DFT results

Q: What does DFT-PBEsol give for the Fe-Co compound Fe5Co3 (No. 12)?
A: The density of states within about 0.2 eV of the Fermi energy is 0.744 states/eV per atom, the spin polarisation in the vicinity of the Fermi level is -42.72 % and the max. atomic spin moment m_s is 2.529 μ_B.